Simulation summary

Compound & Space group & System & Theory & Plasma energy of the free electrons [eV] \\
\hline
O2Sb5Tl13 & No. 2 & wavelength: 633, thickness: 10 & r2SCAN+rVV10, from the optical spectrum & 1.44 \\